DFT results

Q: What does PBEsol+DMFT give for PtCuCaO4 (space group Imma)?
A: The largest lasting magnetic moment of any d shell in the paramagnetic regime is 0.927 μB and the largest instantaneous d-shell magnetic moment is 0.973 μB.

Task: estimate the mBEEF result for Ba2Ir2SO3 (space group Pm) (remark: doubtful: it includes the strain energy of another functional's geometry).
Answer: E_f -1.5 eV/atom

Task: estimate the vdW-DF-cx result for Sr3BaO8 (space group Pmm2).
Answer: conduction-band effective mass 1.43 mₑ

Q: What does DFT (PBEsol) give for SnAgMg(110) (space group I4/mmm) (9.0 Å thick film)?
A: The computed energy gap is 0.0 eV.

Task: estimate the MACE-MPA-0 (machine-learned potential) result for the (101) surface of SmCo2Si2 (space group I4/mmm) (10.8 Å film).
Answer: surface energy 1.9 J/m2

Task: estimate the BEEF-vdW result for the (001) surface of MgTi4O8 (space group F-43m) (4.2 Å film) (remark: doubtful: it includes the strain energy of another functional's geometry).
Answer: surface energy 0.6 J/m2

Q: What does HSE06 hybrid DFT give for W substituting for Sn in Ag2ZnSnS4 (space group I-42m) (1 in 4) (remark: doubtful: it includes the strain energy of another functional's geometry)?
A: The substitutional energy is 1.4 eV.

Task: estimate the MS0 result for a neutral Ag-on-Sr antisite in Sr2AgAuO4 (space group C2/m) (24-atom cell).
Answer: maximum local spin moment 0.225 μB

Q: What does r2SCAN meta-GGA give for the (010) surface of CrIr5 (space group Cmmm) (22.7 Å film)?
A: The density of states within about 0.2 eV of the Fermi energy is 0.803 states/eV per atom, the spin polarisation in the vicinity of the Fermi level is 20.12 % and the maximum local spin moment is 2.236 μB.

Q: What does r2SCAN meta-GGA give for Zn3Se2Te(010) (space group Cc) (6.1 Å thick film)?
A: The surface energy is 0.4 J/m2.

Task: estimate the r2SCAN+D3(BJ) result for ZnSnO3 (space group R3m).
Answer: E_f -1.6 eV/atom

Q: What does HSE06 hybrid DFT give for I substituting for S in GaS (space group Pnnm) (1 in 16)?
A: The computed largest energy gap near the Fermi level is 2.187 eV and the computed highest occupied to lowest unoccupied eigenvalue gap is 0.000 eV.
Experimentally, undoped GaS (phase not stated) has a band gap of 2.5 eV (indirect, bulk).

Q: What does DFT (PBEsol) give for neutral interstitial As in Mo4As3P (space group Pm) (supercell size: 32 atoms)?
A: The density of states within about 0.4 eV of the Fermi energy is 0.610 states/eV per atom.

Q: What does r2SCAN meta-GGA give for a neutral Au vacancy (site 2 of 2) in SrAuAs (space group P-6m2) (36-atom cell, from the pure elements)?
A: The ΔEf is 0.7 eV.

Task: estimate the r2SCAN meta-GGA result for a (001) film of Ti5WRu6 (about 13 Å thick ({110} on the underlying cubic axes), with Rh for the outermost Ru).
Answer: electron work function 4.4 eV

Q: What does DFT (PBEsol) give for NiLaO6I (space group P312)?
A: The conduction-band effective mass is 0.92 mₑ.